Calculated properties

crystal	space group	system	functional	remark	result	measured
InGa$_{2}$N$_{3}$	Cm, monoclinic	ε$_{biax}$ = -2% in the (100) plane	DFT (PBE)	-	lattice parameter along the a axis 12.44 Å; b-axis lattice constant 3.262 Å; unit-cell parameter c 7.826 Å; mass density 6.401 g/cm^3; mean nearest-neighbour distance 1.982 Å; shortest bond length from N to its first coordination sphere 1.928 Å	-
GeSiO$_{4}$	C2, monoclinic	uniaxial strain ε = +1.5% along [001]	GLLB-SC	-	calculated minimum direct energy gap 7.722 eV	-
In$_{4}$PAs$_{2}$Sb	Pmm2, orthorhombic	-	DFT (PBE)	without LO-TO splitting	highest-frequency Γ mode without LO–TO splitting 288 1/cm	-
tetragonal PbTiO$_{3}$	P4mm, tetragonal	-	DFT (PBEsol)	without LO-TO splitting	highest-frequency Γ mode without LO–TO splitting 659 1/cm	highest zone-centre phonon = 794 cm⁻¹ (tetragonal, single crystal, A1(LO3) mode, Raman)
face-centered cubic Al	-	ε$_{biax}$ = +2% in the (001) plane	DFT (PBE)	doubtful	strain energy E$_{s}$ 7.328 meV atom⁻¹	-
Al$_{3}$As$_{2}$Sb	Imm2, orthorhombic	-	DFT (r2SCAN)	doubtful	directional harmonic mean hole mass ⟨1/m$_{h}$*⟩⁻¹ 0.250 m₀	-
Sc4GaAl3N8	Pm	-1% uniaxial strain along [100]	DFT (PBEsol)	doubtful	average electron effective mass 0.22 m₀	-
Y$_{2}$PICl$_{2}$	Pmmm, orthorhombic	-	DFT (PBEsol)	-	formation enthalpy -1.6 eV per atom	-